Calculated properties

PBEsol+SOC predicts that ScAuZnAl [F-43m] has a second-order elastic constant C44 of 58.90 GPa, a Poisson's ratio νH in the Hill approximation of 0.358, a longitudinal sound speed in the polycrystalline material of 4.394 km s⁻¹, a transverse wave speed cT in a polycrystalline solid of 2.064 km s⁻¹ and a Debye temperature ΘD from the average sound velocity of 271.7 K. HSE06 predicts that Ga₃BN₃P [P3m1] has a calculated lowest direct bandgap of 1.358 eV.